Relaxed structures from a DFT study of a Ga vacancy near the interface of SiO2 on the polar faces of GaN

They can include metastable forms and reference structures, such as a clean host or a free molecule. Learned potentials proposed many of the starting structures, and made any amorphous part.

A periodic cell (Ga157H12N150O146Si66, charge -3), relaxed in HSE06:
531
Lattice="11.0371 11.4701 0 -11.9201 11.4701 0 0.483 -0.349 25.1699" pbc="T T T"
N -9.161 8.856 0.448
N -3.018 7.203 0.48
N -6.869 11.138 0.602
N -3.439 18.751 0.553
N -2.099 4.175 0.695
N 0.172 6.514 0.673
N -6.067 8.013 0.68
Si 4.18 9.329 0.714
N -2.504 15.639 0.681
N 5.79 16.313 0.733
N 2.785 17.188 0.714
N -0.314 17.946 0.738
N 3.239 5.753 0.752
N -0.677 9.539 0.85
N -3.727 10.355 0.848
N 1.512 11.813 0.812
N 0.596 14.893 0.832
N -5.659 16.438 0.76
N -1.202 21.038 0.845
N -1.178 1.171 0.914
N 1.025 3.473 0.862
N 7.711 10.356 0.87
N -10.04 11.933 0.863
N -1.54 12.618 0.878
N 6.736 13.345 0.91
N -4.691 13.423 0.885
N 3.658 14.096 0.951
N -7.781 14.212 0.957
Ga -3.472 5.423 1.243
N 5.345 8.154 1.186
Ga -7.39 9.371 1.214
Ga -3.882 16.933 1.24
Ga -0.33 4.768 1.34
Ga -1.185 7.723 1.253
Ga -4.268 8.549 1.312
N 2.602 8.857 1.297
Ga -10.447 10.095 1.333
N 4.556 10.922 1.311
Ga -8.195 12.39 1.329
Ga 1.445 18.528 1.268
Ga -1.67 19.209 1.284
Ga 2.798 4.019 1.433
Ga 5.004 6.308 1.355
Ga 1.96 7.073 1.371
Ga 7.157 8.557 1.388
Ga 1.14 10.014 1.436
Ga -5.135 11.616 1.366
Ga -2.889 13.887 1.408
Ga 8.52 13.891 1.44
Ga 2.349 15.427 1.422
Ga -0.777 16.185 1.359
Ga 4.562 17.663 1.356
Ga 0.553 1.717 1.497
Ga -1.964 10.855 1.488
Ga 9.438 10.874 1.509
Ga 6.307 11.535 1.487
Ga 3.271 12.264 1.491
Ga 0.202 13.097 1.462
Ga 5.42 14.613 1.526
Ga -6.007 14.726 1.482
N -3.418 5.496 3.24
N -7.371 9.325 3.214
N 1.48 18.525 3.248
N -0.332 4.723 3.308
N -6.479 6.26 3.299
N -1.221 7.766 3.251
N -4.28 8.536 3.267
N -10.438 10.075 3.291
N -5.153 11.595 3.331
N -8.231 12.365 3.321
N -0.746 16.187 3.32
N -3.824 16.964 3.259
N -1.625 19.245 3.271
N 0.587 1.684 3.419
N -2.512 2.449 3.391
N 2.782 3.963 3.377
N 4.997 6.2 3.351
N 1.875 6.96 3.353
N 7.287 8.546 3.354
N 0.979 10.1 3.387
N -2.055 10.839 3.413
N 9.445 10.847 3.434
N 6.403 11.624 3.438
N 3.198 12.409 3.44
N 0.166 13.138 3.397
N -2.935 13.895 3.369
N -6.021 14.655 3.419
N 5.431 14.659 3.441
N 2.342 15.457 3.359
Ga 5.484 8.002 3.835
Ga 2.351 8.788 3.795
Ga 0.118 6.505 3.947
Ga -2.963 7.259 3.927
Ga -6.052 8.053 3.907
Ga -9.113 8.823 3.925
Ga -6.921 11.093 3.941
Ga 4.586 11.122 3.876
Ga -2.527 15.703 3.95
Ga 2.788 17.247 3.933
Ga -0.295 17.988 3.901
Ga -1.18 1.173 4.027
Ga 1.015 3.483 3.987
Ga -2.09 4.246 3.951
Ga -5.154 4.995 3.968
Ga 3.244 5.752 3.99
N 4.145 9.305 3.96
Ga -0.743 9.533 3.987
Ga -3.833 10.32 3.955
Ga 7.672 10.31 4.037
Ga 1.463 11.841 4.045
Ga -9.996 11.861 3.954
Ga -1.606 12.632 4.009
Ga -4.706 13.377 3.987
Ga 6.777 13.391 4.048
Ga -7.807 14.158 3.982
Ga 3.647 14.168 4.041
Ga 0.576 14.929 3.984
Ga -5.582 16.46 3.977
Ga -3.371 18.721 3.966
Ga -1.159 21.013 3.959
N 1.009 3.463 5.929
N -2.097 4.248 5.911
N -5.162 5.009 5.92
N 3.248 5.747 5.938
N 0.112 6.506 5.916
N -2.971 7.275 5.897
N -6.042 8.054 5.885
N -9.112 8.833 5.891
N 2.269 8.797 5.932
N -0.756 9.552 5.936
N -3.838 10.322 5.919
N -6.921 11.092 5.914
N -10.012 11.856 5.915
N -4.721 13.378 5.937
N -7.821 14.16 5.948
N 0.57 14.929 5.928
N -2.529 15.701 5.913
N -5.581 16.445 5.94
N 2.802 17.246 5.883
N -0.288 17.99 5.88
N -3.368 18.728 5.934
N -1.152 21.029 5.916
N -1.179 1.167 5.979
N 5.521 7.972 5.955
Ga 4.126 9.301 5.959
N 7.665 10.322 5.984
N 4.585 11.179 5.977
N 1.453 11.858 5.986
N -1.618 12.63 5.969
N 6.758 13.413 5.979
N 3.65 14.193 5.982
Ga -2.519 2.462 6.547
Ga -0.323 4.726 6.541
Ga 1.915 7.031 6.513
Ga -8.255 12.37 6.539
Ga -2.962 13.915 6.537
Ga 2.323 15.48 6.543
Ga -0.762 16.204 6.516
Ga 1.481 18.514 6.498
Ga -1.624 19.258 6.544
Ga 0.607 1.678 6.56
Ga 2.767 3.991 6.56
Ga -3.413 5.509 6.585
Ga -6.479 6.277 6.556
Ga 5.013 6.255 6.589
Ga -1.206 7.783 6.552
Ga -4.279 8.548 6.559
Ga 7.214 8.53 6.596
Ga -7.351 9.315 6.558
Ga -10.446 10.088 6.566
Ga 1.018 10.06 6.584
Ga -2.063 10.823 6.555
Ga 9.434 10.822 6.564
Ga -5.151 11.599 6.552
Ga 6.332 11.607 6.586
Ga 3.231 12.369 6.566
Ga 0.158 13.144 6.586
Ga -6.039 14.678 6.55
Ga 5.434 14.697 6.566
Ga -3.848 16.968 6.599
N 1.932 7.015 8.448
N 1.499 18.523 8.432
N 0.618 1.669 8.525
N 2.729 3.999 8.508
N -0.33 4.707 8.488
N -6.474 6.28 8.525
N -1.214 7.792 8.508
N -4.272 8.557 8.531
N -7.339 9.315 8.541
N -10.447 10.095 8.548
N -2.046 10.819 8.512
N 9.456 10.818 8.514
N -5.145 11.604 8.515
N 6.362 11.624 8.545
N -8.268 12.371 8.497
N 3.21 12.391 8.52
N -2.98 13.913 8.48
N 8.5 13.934 8.477
N -6.057 14.683 8.509
N 5.417 14.711 8.515
N 2.295 15.504 8.482
N -0.777 16.2 8.467
N -1.634 19.272 8.503
N -3.436 5.511 8.557
N 5.008 6.236 8.557
N 7.243 8.551 8.562
N 1.007 10.092 8.563
N 0.168 13.151 8.559
N -3.867 16.968 8.578
N 4.153 9.308 8.941
Ga 0.17 6.513 9.008
Ga -1.647 12.634 9.049
Ga 9.839 12.649 9.019
Ga 3.617 14.209 9.049
Ga -0.27 17.998 9.002
Ga -2.094 4.226 9.136
Ga 2.322 8.775 9.122
Ga -6.923 11.136 9.1
Ga 4.575 11.153 9.1
Ga -4.742 13.407 9.132
Ga 6.742 13.427 9.134
Ga -7.855 14.197 9.056
Ga 0.556 14.969 9.137
Ga -2.535 15.682 9.141
Ga 1.904 20.273 9.132
Ga 0.989 3.46 9.188
Ga 3.231 5.769 9.187
Ga -2.961 7.284 9.2
Ga -6.004 8.03 9.196
Ga 5.507 7.988 9.195
Ga -0.73 9.543 9.213
Ga -3.802 10.339 9.171
Ga 7.687 10.339 9.173
Ga 1.491 11.848 9.195
Ga -10.003 11.869 9.212
Ga 5.835 16.464 9.236
Ga 2.791 17.258 9.162
Ga -3.386 18.748 9.209
Ga -1.159 21.021 9.201
Ga -5.641 16.441 9.254
N 0.222 6.512 10.877
N 9.798 12.664 10.899
N -7.92 14.23 10.944
N 3.544 14.252 10.931
N -0.216 18.006 10.875
N -1.645 12.647 10.956
N -2.118 4.217 11.078
N 3.241 5.766 11.117
N -9.097 8.815 11.088
N 2.318 8.779 11.092
Ga 4.131 9.331 11.145
N -3.744 10.371 11.117
N 7.747 10.375 11.124
N -6.945 11.159 11.077
N 4.552 11.204 11.11
N -4.778 13.413 11.084
N 6.696 13.449 11.083
N -2.55 15.66 11.092
N 2.799 17.263 11.086
N 0.905 3.434 11.218
N -2.972 7.277 11.183
N 5.525 8.013 11.238
N -5.99 8.06 11.226
N -0.699 9.482 11.226
N 0.49 14.967 11.15
N -3.391 18.74 11.195
N -1.125 20.971 11.241
N -9.987 11.881 11.28
N 1.502 11.881 11.283
N -5.692 16.417 11.277
N 5.777 16.445 11.255
Ga -7.34 9.355 11.452
Ga 0.087 13.131 11.488
Ga -0.37 4.85 11.609
Ga -0.814 16.332 11.606
Ga 0.442 1.584 11.693
Ga -1.123 7.607 11.651
Ga -1.949 10.876 11.732
Ga 9.535 10.916 11.671
Ga -5.126 11.624 11.702
Ga 6.35 11.639 11.682
Ga -8.17 12.519 11.702
Ga 3.324 12.524 11.709
Ga -2.986 13.868 11.703
Ga 8.485 13.896 11.665
Ga -6.185 14.588 11.716
Ga 5.281 14.604 11.699
Ga -1.567 19.089 11.657
Ga 2.73 4.008 11.787
Ga -3.455 5.458 11.771
Ga 1.902 7.008 11.793
Ga 2.3 15.499 11.765
Ga -3.894 16.921 11.776
Ga 1.462 18.485 11.771
Ga -4.207 8.629 11.891
Ga 7.256 8.622 11.886
Ga 1.087 10.016 11.9
Ga 0.651 21.513 11.904
Ga 4.923 6.294 11.981
Ga 4.474 17.754 11.955
O -0.864 6.065 13.062
O -1.272 17.49 13.087
O 10.523 11.809 13.186
O -7.011 13.531 13.202
O 4.398 13.594 13.187
H 2.732 3.913 13.317
H 1.687 6.864 13.306
O -1.225 11.493 13.333
H 2.251 15.441 13.297
H 1.245 18.408 13.284
O -5.406 11.203 13.412
O 6.27 11.425 13.444
O -3.063 13.387 13.448
O 8.542 13.505 13.436
O -3.302 5.309 13.567
O -3.737 16.799 13.572
O -4.096 8.938 13.696
O 7.413 9.004 13.671
O 1.39 9.707 13.652
O 0.958 21.213 13.66
O 4.763 6.413 13.821
O 4.278 17.839 13.787
Si -1.884 5.603 14.244
Si 9.399 12.421 14.249
Si -2.244 12.298 14.314
Si -2.314 17.031 14.258
Si -4.54 10.316 14.432
Si 7.083 10.419 14.381
O 3.511 10.636 14.838
O 8.513 11.156 14.764
Si -6.966 13.886 14.803
Si 4.467 13.961 14.777
Si -9.166 9.495 14.942
Si 2.333 9.498 14.913
O -3.244 11.176 14.942
O -5.882 15.102 14.929
O 5.564 15.169 14.854
O 2.687 19.571 14.907
O -1.323 4.288 14.969
O 3.097 8.076 15.023
O -8.064 10.691 14.997
O -1.821 15.676 14.965
Si 3.411 18.142 15.112
Si 3.91 6.686 15.159
O -1.909 6.847 15.282
O -8.428 14.357 15.305
O 2.277 16.972 15.332
O -2.296 18.246 15.332
O 2.822 5.474 15.36
O 3.032 14.434 15.354
O -0.885 1.704 15.47
O -1.412 13.101 15.463
O 0.978 3.515 15.706
O -5.559 10.14 15.696
O 6.068 10.289 15.661
O -6.512 12.646 15.726
O 4.946 12.709 15.654
O 0.487 14.919 15.684
Si 4.688 11.12 15.843
Si -0.59 3.23 15.932
Si 2.501 4.002 15.929
Si -1.085 14.616 15.928
Si 1.972 15.505 15.945
O -4.199 5.903 16.01
Si -6.843 11.079 15.992
Si 6.284 15.837 16.137
O -4.571 17.291 16.073
O 1.451 9.677 16.25
Si -5.174 15.774 16.221
O 1.034 21 16.306
Si -3.032 6.98 16.421
O -6.788 6.766 16.539
Si -3.423 18.389 16.468
O 4.776 6.777 16.579
O -3.377 8.549 16.649
O 8.143 8.499 16.638
O -1.122 9.976 16.747
O 7.442 14.843 16.652
O -4.054 14.756 16.764
O -1.464 21.298 16.817
O 4.11 10.906 17.331
O 5.14 15.915 17.289
Si 0.337 9.605 17.381
Si 8.974 9.645 17.44
Si -2.567 9.718 17.443
O -6.32 15.91 17.359
O -1.159 3.384 17.46
O 2.675 4.035 17.513
O -7.313 10.861 17.521
O -1.602 14.784 17.476
O 2.064 15.612 17.537
Si -0.009 21.026 17.502
O 8.088 10.987 17.595
O -3.528 10.992 17.699
O -2.457 6.485 17.848
Si 4.751 17.393 17.847
Si 5.238 5.93 17.906
O -2.854 17.965 17.919
Si -2.698 3.244 18
O 0.265 8.096 18.011
Si -3.119 14.672 18.09
O 0.045 19.602 18.288
O 0.741 10.725 18.498
O -10.66 10.763 18.525
O -4.964 6.432 18.677
O 8.08 13.312 18.732
O 6.567 6.406 18.764
Si 2.673 4.862 18.88
O 3.993 5.813 18.93
O -2.137 9.273 18.948
Si 4.37 11.355 18.851
O 5.916 11.784 18.947
Si 7.506 11.816 18.871
O -3.372 13.293 18.874
O 3.56 17.26 18.923
O 1.343 5.785 18.996
Si -3.431 5.978 19.039
O 9.309 9.231 18.971
Si -7.126 11.382 19.042
Si -3.998 11.815 19.025
Si 2.233 16.326 18.958
O -3.183 4.373 19.065
O -3.553 15.843 19.13
Si -3.8 17.45 19.135
O -5.586 11.833 19.19
O 3.511 12.672 19.237
Si 0.793 7.276 19.311
O -8.021 12.715 19.258
O 0.969 17.279 19.302
Si 0.514 18.803 19.621
O 3.968 10.042 19.725
O 2.08 8.125 19.771
O 2.742 3.698 19.98
O -7.536 10.157 20.045
Si -10.828 11.333 20.039
Si 0.661 11.308 20.012
O 2.421 15.104 19.985
O 1.528 1.406 20.214
O 8.033 11.123 20.242
O 1.13 12.845 20.184
O 1.81 19.567 20.212
Si -2.112 10.116 20.336
Si 9.319 10.156 20.305
O -3.408 11.07 20.343
Si 2.608 13.532 20.281
Si -8.93 13.604 20.279
O -2.987 6.63 20.431
O -0.381 7.125 20.435
O 10.585 11.143 20.444
O -0.851 11.107 20.511
O -3.295 18.093 20.521
Si 2.784 9.331 20.558
O -0.72 18.754 20.674
Si -8.679 9.429 20.949
O 1.668 10.44 20.93
O -9.913 10.473 21.05
Si -1.775 7.351 21.232
O -2.059 8.934 21.415
O 9.308 9.036 21.437
Si -2.179 18.94 21.355
O 3.363 13.514 21.711
O -8.16 13.636 21.677
O 3.29 8.691 21.939
O 5.051 11.496 21.941
O -6.489 11.705 22.385
O -8.264 8.989 22.457
Si 4.431 12.799 22.683
O -1.884 6.748 22.752
Si -7.202 13.07 22.839
O -2.144 18.55 22.924
O 1.009 7.49 23.051
Si 2.42 8.264 23.254
Ga 5.512 10.407 23.276
O -5.813 8.995 23.438
O 5.563 13.662 23.438
O -0.488 4.587 23.518
O 4.968 5.126 23.451
O -1.446 13.755 23.515
O 4.453 15.932 23.499
O -1.094 16.303 23.517
O 0.743 19.085 23.505
O -1.735 2.187 23.633
O -3.16 4.354 23.623
O -4.528 6.579 23.634
O 0.915 12.13 23.576
O -6.242 14.084 23.601
O -3.624 15.097 23.647
O 1.849 16.491 23.594
O -4.53 17.555 23.562
O 1.039 1.094 23.728
O 2.288 4.809 23.671
O -3.201 8.642 23.814
O 7.915 8.588 23.836
O -1.544 10.585 23.821
O 9.709 10.61 23.812
Ga -5.869 10.759 23.775
O 7.092 11.05 23.808
O -4.105 11.228 23.817
O 3.817 18.376 23.791
Si 1.866 20.162 23.799
Ga 0.781 5.838 23.858
Si -2.97 7.06 23.913
O -9.876 10.16 23.908
O 3.534 12.032 23.874
O -8.287 12.456 23.948
Ga 6.122 15.409 23.944
Ga -5.301 15.871 23.895
Ga 0.274 17.375 23.943
Si -1.719 3.734 24.044
O 3.305 7.16 24.037
O 2.05 9.714 23.958
Si -2.08 15.133 24.007
Si -3.412 18.546 23.966
Ga -0.7 0.815 24.123
Si 3.632 5.555 24.135
Si -5.761 7.575 24.082
Ga -0.825 12.219 24.084
Si 3.312 16.844 24.091
O 4.74 9.188 24.244
Si 2.105 11.321 24.229
Si 8.274 10.086 24.283
Si -3.016 10.165 24.255
Si -9.661 11.714 24.278
H 1.548 3.114 25.009
H -0.207 9.298 25.003
H -4.228 13.118 25.031
H 1.098 14.528 24.98
H -0.775 20.786 25
H 7.172 12.942 25.059
H 4.216 13.708 25.107
H -7.155 13.938 25.108
